PBEsol on HSE06 geometries predicts that Ca incorporated on the Al sublattice complexed with Hf incorporated on the Al sublattice in wurtzite AlN (charge +1, spin 1/2, about C1 symmetry, nucleus: Al with 4 N at 1.85 to 1.90 Å, 1.9 Å from the atom with the most spin, the higher in isotropic coupling's size of 2 such) (remark: the isotropic part lacks core polarization) has an isotropic component of the aluminum-27 hyperfine interaction of -19.7 MHz and an axial part b of the aluminum-27 hyperfine interaction (A∥ = A_iso + 2b) of 0.45 MHz.